DFT results

Calculations on Mg4Sn2SiGeN8 (P1, No. 1) with DFT-PBE (remark: doubtful: it includes the strain energy of another functional's geometry) yield a mixing enthalpy with respect to Pc Mg2SnGeN4 and Pc Mg2SnSiN4 of 0.126 meV per atom.